HfZrO (space group P2$_1$/c, No. 14) by HSE06 hybrid DFT => electronic density of states near the Fermi level (within about 0.4 eV) 0.240 states/eV per atom
PtAgCu$_5$Al (space group R3m, No. 160), $\mathrm{Pb_{Ag}}$ defect, 1 out of 4 by r2SCAN meta-GGA => substitution energy E$_{sub}$ 0.6 eV
CaAgBi (space group Cmc21), Cd substituting for Ag, 1 in 8 by HSE06 hybrid DFT => computed gap between the highest occupied and lowest unoccupied levels 0.000 eV
Nb2WTiSi4 (space group Pmm2), Mo substituting for W, 1 in 4 by optPBE-vdW (remark: doubtful: it includes the strain energy of another functional's geometry) => substitution energy E$_{sub}$ -0.4 eV
TiTaNbRh (space group F$\bar{4}$3m, No. 216), $\mathrm{Mo_{Ta}}$ defect, 1 out of 8 by DFT (PBEsol) => substitution energy E$_{sub}$ 0.3 eV
PtPd$_4$Bi (space group C2/m, No. 12) by HSE06 hybrid DFT (remark: doubtful: it includes the strain energy of another functional's geometry) => formation enthalpy -0.3 eV per atom
Zr$_4$Ni$_4$LiAg (space group P4/m, No. 83) by r2SCAN meta-GGA => crystallographic density D$_x$ 7.159 g/cm³, average nearest-neighbor distance 2.659 Å, unit-cell parameter a 7.193 Å, cell length c 3.203 Å, mean interatomic distance between silver and its 14 nearest neighbouring atoms 3.029 Å, mean interatomic distance between lithium and its 14 nearest neighbouring atoms 3.073 Å
MgScPt (space group Pnma, No. 62), (001) face, 4.1 Å thick film by r2SCAN meta-GGA => surface energy per unit area 1.1 J/m²
Tl$_2$MnCl$_2$Br$_4$ (space group I4/mmm, No. 139), (101) face, 17.1 Å thick film by r2SCAN meta-GGA => E$_{vac}$ − E$_{CBM}$ 6.1 eV
TiVW (space group P4/nmm), (100) surface, 7.7 Å film by r²SCAN+SOC => work function Φ 3.7 eV
CdGaNO (space group Pca2$_1$, No. 29) by LAK => computed minimum direct energy gap 1.097 eV
Sc$_3$NiGa$_3$Ge$_2$ (space group P$\bar{6}$2m, No. 189), (10$\bar{1}$0) face, 11.4 Å thick film by DFT (PBEsol) => work function Φ 3.6 eV
Ca$_4$Pd$_2$N (space group I4/mmm, No. 139), (100) face, 4.7 Å thick film by HSE03 => work function Φ 2.7 eV
TaCo (space group Cmcm, No. 63) by r2SCAN meta-GGA => unit-cell parameter a 4.968 Å, lattice constant b 8.293 Å, cell length c 8.079 Å, crystallographic density D$_x$ 14.36 g/cm³, average nearest-neighbor distance 2.527 Å, smallest interatomic separation 2.381 Å
Cd4HgSe2Te3 (space group R3m) by PET-OMat-S (machine-learned potential) => C44 11.96 GPa, Poisson's ratio (Hill) 0.333, longitudinal wave velocity of the polycrystalline aggregate 3.084 km s⁻¹, aggregate shear-wave velocity V$_S$ 1.544 km s⁻¹, θ$_D$ from elastic constants 159.4 K
Ti2AlSn (space group P4/mmm), Hf substituting for Ti, 1 in 16 by OFR2 => electronic density of states near the Fermi level (within about 0.4 eV) 0.718 states/eV per atom